DFT results

Crystal, Space group, Case, Functional, Remark, Result
lithium gallium disulfide, -, "(11-20)-oriented slab, about 8 Å thick (on the ordered crystal's own axes), with O for the outermost S", PBEsol, -, CBM depth below vacuum 3.55 eV
gallium(III) antimonide, -, -, MACE-MPA-0+D3(BJ) (machine-learned potential), -, average volume per atom 28.7 Å³ per atom
Ga4SSeTe6Tl4, "Amm2, orthorhombic", -, LDA, doubtful: it includes the strain energy of another functional's geometry, formation energy from the elements -0.32 eV atom⁻¹
Na3YCl6, R-3, "(11-20) surface, 3.5 Å film", r2SCAN, -, valence band maximum below the vacuum level 7.03 eV
O4TiV, "Cmmm, orthorhombic", -, PBEsol, -, average volume per atom 10.0 Å³ per atom
AlGaN3Sc(110) surface, "I4mm, tetragonal", 8.6 Å film, PBEsol, -, valence band maximum below the vacuum level 4.17 eV
trigonal tellurium(0001) surface, "P3121, trigonal", 9.9 Å film, PBE+SOC, doubtful: it includes the strain energy of another functional's geometry, γ_surf 0.38 J m-2
MgO2Zn(11-20) surface, "R3m, rhombohedral", 4.9 Å film, PBE, -, CBM depth below vacuum 3.54 eV